When Hf substituting for V (site 1 of 2) in monoclinic InVO4 (space group C2/m) (1 in 4) is calculated with MS1, the net magnetic moment of the simulation cell (spin only) is 0.998 Bohr magnetons and the maximum atom-resolved spin moment is 0.435 Bohr magnetons. We ran SOGGA on Cr on the Mn site (site 1 of 2) in Mn2FeTaO6 (space group R3) (1 in 8) and found that its net magnetic moment of the simulation cell (spin only) is 17 Bohr magnetons and its maximum atom-resolved spin moment is 4.330 Bohr magnetons. We ran r2SCAN+rVV10 on Nb on the Sn site in Sr2SnF8 (space group C2/m) (1 in 4) and found that its net magnetic moment of the simulation cell (spin only) is 1 Bohr magnetons and its maximum atom-resolved spin moment is 0.552 Bohr magnetons. When a neutral Br monovacancy in a sheet of LuH2Br (32-atom cell) is calculated with r2SCAN+rVV10, the net magnetic moment of the simulation cell (spin only) is 1 Bohr magnetons and the maximum atom-resolved spin moment is 0.047 Bohr magnetons.